[r2SCAN+rVV10] tetragonal MgPt₇Si₂ (I4/mmm): formation enthalpy = -0.71 eV/atom
[r2SCAN+rVV10] monoclinic Ga₂Te₃ (Cc), (133̄) slab: γ_surf = 0.49 J/m²
[r2SCAN+rVV10] orthorhombic Sc₃SnO (Cmcm): mean specific surface energy of the Wulff polyhedron = 1.446 J/m², relative area of the most exposed facet family in the Wulff construction = 26 %, flatness of the minimum-surface-energy crystal shape = 1.06, crystal elongation from the Wulff construction = 1.04, Wadell sphericity of the Wulff polyhedron = 0.95, E_form (5 nm NP) = -1.490 eV/atom
[PBEsol+U+V] O3-type NaFeO₂, element: Fe: average linear-response Hubbard U = 5.56 eV, mean linear-response V (metal–ligand) = 0.84 eV, d-orbital contribution to the valence band maximum from PBEsol+U+V = 14 %